First-principles data

compound, system, functional, remark, result
hydroxyl-covered α-Al2O3(0001) surface bearing 15.3 bridging OH groups nm⁻², "reaction O-H* + Hf(NEtMe)4 → O-Hf(NEtMe)3* + HNEtMe (first ligand exchange), 1.37 nm² cell", r2SCAN+rVV10, -, "TS distance between the H and N atoms that become bonded 1.20 angstrom; TS distance between the Hf and O atoms that become bonded 2.17 angstrom; d(O–H) at the TS (bond cleaved) 1.31 angstrom; d(Hf–N) at the TS (bond cleaved) 2.26 angstrom; lower bound on ν‡ (imaginary mode, absolute value) 221 cm^-1"
amorphous SiO2 with 4.1 OH/nm², "reaction O-H* + SiMe2(nBu)(NMe2) → O-SiMe2(nBu)* + HNMe2 (SiMe2(nBu)(NMe2) = butyl(dimethylamino)dimethylsilane), 1.45 nm² cell", r2SCAN+rVV10, one patch of a glass that a learned potential made; the slab has a lower form, H–N separation at the saddle point for the bond that forms 1.02 angstrom; Si–O separation at the saddle point for the bond that forms 1.86 angstrom; H–O separation at the saddle point for the bond that forms 0.99 angstrom; O-H interatomic distance at the TS geometry (shorter of two bonds broken in the reaction) 1.63 angstrom; longer of the two scissile O–H bond lengths in the TS geometry 2.69 angstrom; dTS(Si–N) of the bond cleaved in the reaction 2.12 angstrom
a-Si3N4 with 4.3 NH2/nm² and 4.3 NH/nm², "reaction MeSO3H → O3SMe* + H* (by O-H scission, opening one of the surface's Si-N bonds; MeSO3H = methanesulfonic acid), 1.16 nm² cell", r2SCAN+rVV10, one patch of a glass that a learned potential made; the slab has a lower form, H–N separation at the saddle point for the bond that forms 1.01 angstrom; O–Si separation at the saddle point for the bond that forms 1.76 angstrom; dTS(O–H) of the bond cleaved in the reaction 2.83 angstrom; dTS(N–Si) of the bond cleaved in the reaction 2.63 angstrom; lower limit on the imaginary-mode wavenumber at the TS 118 cm^-1
H/Si0.5Ge0.5(100)-(2×1) with 1 H on every dimer atom, "reaction Si-H* + SiH(NMe2)3 → Si-SiH(NMe2)2* + HNMe2 (ligand exchange on a hydrogen-ended surface), 1.22 nm² cell", r2SCAN+rVV10, one random arrangement of the alloy, "TS distance between the H and N atoms that become bonded 1.02 angstrom; d(Si–Si) at the TS (bond formed) 2.74 angstrom; d(Si–H) at the TS (bond cleaved) 2.53 angstrom; d(Si–N) at the TS (bond cleaved) 2.00 angstrom; lower bound on ν‡ (imaginary mode, absolute value) 45 cm^-1"
"hydroxylated m-HfO2(-111) (2.3 terminal OH nm⁻², 2.3 bridging OH nm⁻²)", "reaction O-H* + Hf(NEt2)4 → O-Hf(NEt2)3* + HNEt2 (first ligand exchange), 1.31 nm² cell", r2SCAN+rVV10, crowded by its periodic images, "TS distance between the H and N atoms that become bonded 1.41 angstrom; TS distance between the Hf and O atoms that become bonded 2.25 angstrom; d(O–H) at the TS (bond cleaved) 1.13 angstrom; d(Hf–N) at the TS (bond cleaved) 2.16 angstrom; lower bound on ν‡ (imaginary mode, absolute value) 276 cm^-1"
AlN(10-10) with full OH coverage of the surface Al sites and full H coverage of the surface N sites (one per site), "reaction O-H* + SiMe3(NMe2) → O-SiMe3* + HNMe2 (first ligand exchange), 0.93 nm² cell", r2SCAN+rVV10, -, "TS distance between the H and N atoms that become bonded 1.05 angstrom; TS distance between the Si and O atoms that become bonded 2.42 angstrom; d(O–H) at the TS (bond cleaved) 1.77 angstrom; d(Si–N) at the TS (bond cleaved) 1.87 angstrom; lower bound on ν‡ (imaginary mode, absolute value) 128 cm^-1"
"hydroxyl-terminated β-Ga2O3(010), 5.8 terminal OH and 5.8 bridging OH per nm²", "reaction O-H* + Zr(NMe2)4 → O-Zr(NMe2)3* + HNMe2 (first ligand exchange), 1.37 nm² cell", r2SCAN+rVV10, other bonds change too, "TS distance between the H and N atoms that become bonded 1.59 angstrom; TS distance between the Zr and O atoms that become bonded 2.27 angstrom; d(O–H) at the TS (bond cleaved) 1.05 angstrom; d(Zr–N) at the TS (bond cleaved) 2.25 angstrom; lower bound on ν‡ (imaginary mode, absolute value) 154 cm^-1"
"hydroxylated rutile SnO2(110), with 4.7 terminal OH and 4.7 bridging OH per nm²", "reaction O-H* + Sn(NMe2)4 → O-Sn(NMe2)3* + HNMe2 (first ligand exchange), 1.29 nm² cell", r2SCAN+rVV10, sensitive to the slab's thickness, "TS distance between the H and N atoms that become bonded 1.65 angstrom; TS distance between the Sn and O atoms that become bonded 3.50 angstrom; d(O–H) at the TS (bond cleaved) 1.02 angstrom; d(Sn–N) at the TS (bond cleaved) 2.08 angstrom; lower bound on ν‡ (imaginary mode, absolute value) 620 cm^-1"
clean (111) surface of copper, "reaction C6H6N* + H2 → aniline + H* at a full inhibitor layer of aniline (bound by aniline → C6H6N* + ½ H2; 5.4 per nm²), 1.48 nm² cell", r2SCAN+rVV10, -, H–N separation at the saddle point for the bond that forms 1.63 angstrom; transition-state distance of the cleaved H-H bond 0.87 angstrom; N-Cu interatomic distance at the TS geometry (shorter of two bonds broken in the reaction) 1.97 angstrom; longer of the two scissile N–Cu bond lengths in the TS geometry 2.86 angstrom; lower limit on the imaginary-mode wavenumber at the TS 390 cm^-1; ΔE_ZPE of the transition state with respect to the isolated reactants 0.12 eV
clean GaN(000-1)-(2×2) surface with Ga adatoms, "reaction H2(g) → H* + H* (dissociative adsorption; H goes to the N rest atom and H to the Ga adatom) at an adatom and the nearest rest atom (bare Ga and bare N), 1.05 nm² cell", r2SCAN+rVV10, -, "TS distance between the H and N atoms that become bonded 1.56 angstrom; TS distance between the H and Ga atoms that become bonded 2.08 angstrom; d(H–H) at the TS (bond cleaved) 0.92 angstrom; lower bound on ν‡ (imaginary mode, absolute value) 719 cm^-1"
clean TiN (100) facet, "reaction SiMe3(NHSiMe3) → hmds* + H* (by N-H scission, with the H going to the surface's N; SiMe3(NHSiMe3) = hexamethyldisilazane), 1.16 nm² cell", r2SCAN+rVV10, -, H–N separation at the saddle point for the bond that forms 1.29 angstrom; dTS(N–H) of the bond cleaved in the reaction 1.41 angstrom; lower limit on the imaginary-mode wavenumber at the TS 1351 cm^-1
monoclinic ZrO2(-111) ALD starting surface with 4.5 bridging hydroxyls (OH) per nm², "reaction O-H* + O-Zr(NMe2)3* → (O)2Zr(NMe2)2* + HNMe2 (later ligand exchange; following O-H* + Zr(NMe2)4 → O-Zr(NMe2)3* + HNMe2; the grafted Zr is bonded to two O of the surface), 1.33 nm² cell", r2SCAN+rVV10, -, "TS distance between the H and N atoms that become bonded 1.35 angstrom; d(O–H) at the TS (bond cleaved) 1.18 angstrom; R(Zr-N) in the transition-state geometry, shorter of the two bonds broken 2.24 angstrom; R(Zr-N) in the transition-state geometry, longer of the two bonds broken 3.28 angstrom; lower bound on ν‡ (imaginary mode, absolute value) 881 cm^-1"
"Si(100)-(2×1), with one H on each dimer atom", "reaction Si-H* + HfCp(NMe2)3 → Si-Hf(C5H5)(NMe2)2* + HNMe2 (HfCp(NMe2)3 = (cyclopentadienyl)tris(dimethylamido)hafnium), 1.18 nm² cell", r2SCAN+rVV10, -, H–N separation at the saddle point for the bond that forms 1.33 angstrom; Hf–Si separation at the saddle point for the bond that forms 4.51 angstrom; dTS(Si–H) of the bond cleaved in the reaction 1.83 angstrom; dTS(Hf–N) of the bond cleaved in the reaction 2.17 angstrom; lower limit on the imaginary-mode wavenumber at the TS 953 cm^-1; ΔE_ZPE of the transition state with respect to the isolated reactants 0.01 eV